First-principles data

DFT-r2SCAN predicts that GaZrF5 (space group P21/c) has an electron mass (along c) of 2.0 m_e, an electron mass (along b) of 3.0 m_e and an electron mass (normal to the bc plane) of 16 m_e. r2SCAN+U predicts that rhombohedral FeU3(PO4)6 (space group R3, #146) has an electrons per atom (filled shells, P 3p) of 1.0, a band centre from the valence band top (filled shells, P 3p) of -5.14 eV, an electrons per atom (filled shells, O 2p) of 4.9 and a band centre from the valence band top (filled shells, O 2p) of -2.92 eV. DFT-r2SCAN predicts that tetragonal barium palladium platinum arsenide BaPd2PtAs2 (space group I4/mmm, #139) has an electrons per atom (filled shells, As 4s) of 1.6, a band centre from the Fermi level (filled shells, As 4s) of -11.94 eV, an electrons per atom (filled shells, As 4p) of 3.7 and a band centre from the Fermi level (filled shells, As 4p) of -4.07 eV. r2SCAN+U+rVV10 gives rhombohedral sodium manganese tin chloride Na2MnSnCl6 (space group R3, #146) a field gradient Vzz (Mn) of 0.29 ×10²¹ V/m², a field gradient's asymmetry (Mn) of 0.00, a quadrupole coupling size (Mn) of 2.30 MHz, a highest NQR line (Mn) of 0.691 MHz, a field gradient Vzz (Sn) of 0.86 ×10²¹ V/m² and a field gradient's asymmetry (Sn) of 0.06. r2SCAN shifted to the HSE06 gap predicts that BaLaON (space group R3m) has a refractive index at 589 nm (across c) of 2.69 and a refractive index at 589 nm (along c) of 2.49. r2SCAN+rVV10 predicts that Fr2KGdBr6 (space group Fm-3m) has a site moments (Gd) of 6.96 μB. r2SCAN+rVV10 gives triclinic SrSb2F12 (space group P-1, #2) an elastic constant (C24) of -4.2 GPa, an elastic constant (C25) of 0.9 GPa, an elastic constant (C26) of 0.9 GPa, an elastic constant (C34) of 0.7 GPa, an elastic constant (C35) of -4.3 GPa and an elastic constant (C36) of 1.7 GPa. r2SCAN+U predicts that rhombohedral calcium terbium uranium oxide Ca2TbUO6 (space group R3, #146) has a nearest neighbours (U–O) of 2.16 Å, a nearest neighbours (Tb–O) of 2.25 Å and a nearest neighbours (Ca–O) of 2.32 Å. r2SCAN+rVV10 predicts that monoclinic sodium protactinium plutonium telluride Na3PaPu2Te6 (space group C2/m, #12) has a site moments (Pa) of 1.19 μB and a site moments (Pu) of 5.21 μB. DFT-r2SCAN gives Zr2CrAl3 (space group P63/mmc) a reflectance (450 nm) of 50 %, a reflectance (550 nm) of 51 %, a reflectance (633 nm) of 57 % and a reflectance (650 nm) of 58 %. DFT-HSE06 predicts that cubic cesium zinc palladium fluoride Cs2ZnPdF6 (space group Fm-3m, #225) has a theoretical band gap of 3.29 eV. DFT-r2SCAN gives orthorhombic lanthanum cuprate a hole mass (along c) of 0.40 m_e, a hole mass (along a) of 2.5 m_e and a hole mass (along b) of 10 m_e. r2SCAN+rVV10 shifted to the HSE06 gap gives monoclinic C6H4BO2Cl (space group C2/c, #15) an onset of direct absorption at 1 per μm of 4.73 eV, a theoretical onset above band gap of 0.22 eV, an onset of direct absorption at 10 per μm of 4.94 eV, a direct absorption at 589 nm of 0.00 per μm and an efficiency of an ideal solar cell 0.5 μm thick by direct absorption of 0.0 %. DFT-r2SCAN gives CaAgAu2Zn2 (space group P-3m1) a field gradient Vzz (Zn) of 6.34 ×10²¹ V/m², a field gradient's asymmetry (Zn) of 0.00, a quadrupole coupling size (Zn) of 18.7 MHz and a highest NQR line (Zn) of 5.62 MHz. DFT-r2SCAN gives Ti3CoZn (space group P21/m) a plasma frequency of 2.21 eV, a rms Fermi velocity of 2.15 ×10⁵ m/s, a resistivity times mean free path of 23.5 ×10⁻¹⁶ Ω m², a lowest plasma frequency of 1.37 eV, a highest plasma frequency of 3.02 eV and a resistivity times mean free path along best axis of 13.3 ×10⁻¹⁶ Ω m². r2SCAN+rVV10 gives C20H20N4O18Tb2 (space group P-1) an electron mass (at 7° from b) of 49 m_e. r2SCAN+U predicts that trigonal barium yttrium iron oxide Ba3YFe2O9 (space group P-3m1, #164) has a net magnetic moment of 0.47 μB per atom. r2SCAN+rVV10 gives triclinic (C4N2S6F4)(AsF6)2 (space group P-1, #2) a distance to the next valence band of 1.66 eV. DFT-r2SCAN predicts that hexagonal La-Au-In compound LaAu2In (space group P63/mmc, #194) has a states at the Fermi level of 0.55 per eV per atom. DFT-r2SCAN predicts that monoclinic Y5NS5 (space group C2/m, #12) has a unscreened plasma energy of free electrons of 3.84 eV, a least unscreened plasma energy over polarisations of 3.38 eV, a lowest plasmon of 1.78 eV, a width of clear window above plasmon of 1.32 eV, a sunlight absorbed by an opaque piece of 61 % and a daylight through a 10 nm film of 90 %. DFT-r2SCAN predicts that orthorhombic Y-Zn compound Y2Zn3 (space group Cmcm, #63) has a formation energy of -0.40 eV per atom. r2SCAN+U predicts that orthorhombic zinc nickel tin oxide ZnNiSnO4 (space group Imma, #74) has a hole mass (along a) of 0.80 m_e and a hole mass (along b) of 11 m_e. r2SCAN+U shifted to the HSE06 gap predicts that monoclinic potassium iron fluoride K2FeF5 (space group C2/m, #12) has a refractive index at 589 nm (at 52° from c) of 1.48, a refractive index at 589 nm (along b) of 1.50 and a refractive index at 589 nm (at 24° from a) of 1.50. DFT-r2SCAN predicts that monoclinic Ni-Au-Sn compound NiAuSn4 (space group P21/c, #14) has an absorption of a small sphere in water (400 to 700 nm) of 10 μm²/μm³ and an absorption of a small sphere in water (700 to 1350 nm) of 2.9 μm²/μm³.